Computed values

(101)-oriented α-cristobalite SiO2 with 4.9 single surface silanol groups per square nanometer, etch step (*O)SiCl3 + Cl2(g) → *OCl + SiCl4(g) (Cl2 breaking the last Si-O back bond; once the site has reacted with 2 HCl), 1.63 nm² surface cell / RPBE//r²SCAN+rVV10 (remark: r2SCAN+rVV10 missed its lab check on barriers; a lower path may exist) / E(TS) − E(adsorbed reactants) 2.65 eV / E(TS) − E(separated reactants) 2.81 eV / E_a,rev (from adsorbed products) 1.79 eV / max(E_later − E_earlier) over all pairs of states on the reaction pathway, desorption included 2.81 eV
ZrB2 (zirconium diboride) (P6/mmm, No. 191), Li(i) diffusion / RPBE on r²SCAN geometries (remark: not checked against measurements; may not be converged with the cell's size) / dissolution energy of Li at the rate-limiting saddle point (reference: bulk lithium) 6.78 eV
oxygen vacancy in amorphous In2O3, 180-atom model no. 2 / HSE06 (relaxed in HSE06) + transition-state theory with r²SCAN prefactors (remark: a learned potential made the glass; not checked against measurements; corrected for the glass's own relaxation) / log10 diffusion coefficient (cm²/s) of the defect with charge +2 at T = 100 °C -18.2 / log10 diffusion coefficient (cm²/s) of the defect with charge +2 at T = 200 °C -14.5 / log10 diffusion coefficient (cm²/s) of the defect with charge +2 at T = 300 °C -12.1 / log10 diffusion coefficient (cm²/s) of the defect with charge +2 at T = 400 °C -10.4
Ga vacancy near the interface of SiO2 on the polar faces of Al0.25Ga0.75N, interface 1, metal-polar (0001) surface of Al0.25Ga0.75N adjoining SiO2: site 5.8 Å within Al0.25Ga0.75N, bonded to 4 N / HISS (remark: one site in one model; the defect moves or rebonds away from this site; not converged with the cell's size; an unsure charge correction; the same calculation in HSE06 missed its lab check) / (+4/+3) charge transition level above the VBM of Al0.25Ga0.75N 0.74 eV / (+3/+2) charge transition level above the VBM of Al0.25Ga0.75N 1.02 eV